perovskite SrTiO₃:Ca (4 Ca_Sr per 8 f.u.), one special quasirandom structure, (110) film biaxially strained by 0%, Pm phase, pseudocubic a ≤ b by r²SCAN+rVV10 (remark: not checked against measurements; the perovskite cell's tilts and polarity may come from its cation order; for one orientation of the dopants) => mean bond angle at the anions that join octahedra 161.1 degrees, largest deviation of a cell angle from 90° 0.1 degrees
perovskite-phase SrGeO₃, unstressed I4/mcm structure, pseudo-cubic axes ordered a ≤ b ≤ c by DFT (LDA) (remark: not checked against measurements; its symmetry isn't settled) => mean bond angle at the anions that join octahedra 174.3 degrees